First-principles data

r2SCAN+rVV10 run on otherwise clean pseudomorphic Si0.5Ge0.5(001)-2×1 on Si (−2.0% in-plane strain), reaction AsH2* → AsH* + H* (decomposition of an adsorbed fragment; the group's H moves to a surface Si atom that is two bonds from its site, and its As atom bonds to a surface Ge atom that is two bonds from its site) at the two atoms of one dimer (Si-AsH2 and Si-H), 2.36 nm² supercell (remark: a state with two lone dangling bonds may have a lower, spin-polarized form; one random arrangement of the alloy; the reference surface relaxed to a lower form) finished: new H-Si bond length in the product = 1.49 Å, new As-Ge bond length in the product = 2.59 Å